Computed values

m-HfO2(-111) fluorinated to 18.3 F per nm², reaction Hf* + CO(g) → Hf(CO)* at a top Hf atom (originally bonded to 6 F; already out on the surface, 6.3 Å from its lattice site), surface: rebuilt, cell area: 1.31 nm² by HSE06-D3(BJ)//r2SCAN+rVV10 (remark: not checked against measurements; a state may be metastable; the surface has many rebuilt forms, and lower ones may exist; the surface is metastable, as it has a lower form) => reaction energy of the ligand's uptake -0.49 eV
amorphous In-Ga-O with In:Ga = 1:2, Ga atom (bonded to 4 O; 3.88 Å from the defect) at an O vacancy holding two H (charge 0; as two H on metals; the missing O was bonded to 1 In and 2 Ga; nearest metals Ga at 2.0 Å, Ga at 2.2 Å, In at 2.3 Å, Ga at 2.8 Å and Ga at 3.5 Å) by LAK on r2SCAN geometries (remark: such values missed their lab check; a learned potential made the glass) => gallium-71 quadrupolar coupling C_Q 11.2 MHz